Computed values

compound, case, theory, remark, binding energy Eb of the carbon 1s level with respect to the vacuum level of the surface without adsorbates (calibrated to one measured line) [eV]
β-Si3N4(0001) surface with 6.0 F and 6.0 NH per nm², "C atom (in C4H10Al; bonded to 3 H and C; one of 2 alike) of reacted AlEt3 (split into C4H10AlF (with F from the slab, on F) and C2H5 (on Si)), coverage 0.67 × 10¹⁴ cm⁻²", HSE06 ΔSCF on r²SCAN+rVV10 geometries, "its lab check passed, but had no case like this; other products may be lower", 289.84
fluorinated (-111) facet of m-HfO2 (θ_F = 18.3 nm⁻²), "C atom (bonded to 3 H and C; 1.9 Å above the adsorbate-free surface's top heavy atom) of intact adsorbed ZnEt2, coverage 0.76 × 10¹⁴ cm⁻²", PBEsol ΔSCF on r²SCAN+rVV10 geometries, "its lab check passed, but had no case like this; the surface is metastable, as it has a lower form; a bond of the surface opens", 289.85